First-principles data

* a-SiO2 with a low mass density, one Cl2 molecule, at the TS, bottleneck of one cell, ring = 9 Si + 9 O, d(bottleneck center–nearest atom) = 2.3 Å in the unperturbed host, guest–host d_min = 2.68 Å for Cl···O: r²SCAN+rVV10 (remark: the glass is a bond-switching model) harmonic wavenumber of the guest with the glass held still (highest mode) 560 cm-1, harmonic wavenumber of the guest with the glass held still (2nd highest mode) 240 cm-1, harmonic wavenumber of the guest with the glass held still (3rd highest mode) 120 cm-1, harmonic wavenumber of the guest with the glass held still (4th highest mode) 90 cm-1, harmonic wavenumber of the guest with the glass held still (5th highest mode) 90 cm-1